{"formula": "InGaZnO4 (amorphous, low density, 5.24 g/cm³)", "case": "O atom (bonded to 1 Ga and 2 Zn at 1.77 to 1.95 Å), pristine, quenched model 7", "xc": "LAK on r2SCAN geometries", "remark": "such values missed their lab check; a learned potential made the glass", "¹⁷O QCC (C_Q) [MHz]": 4.20}